r2SCAN+rVV10 run on pristine amorphous HfO2 surface, top Hf atom (originally bonded to 5 O) carrying 1 HCOO (the surface has 1 H on its O atoms), 1.19 nm² cell (remark: one patch of a glass that a learned potential made) finished: Bader partial charge on the hafnium atom = 2.73 e, net Bader charge of all ligands = -0.73 e, displacement of the Hf atom away from the surface = 0.11 Å, smallest bond length linking the hafnium atom to the surface = 2.02 Å, remaining surface coordination of the Hf atom, ligands excluded = 5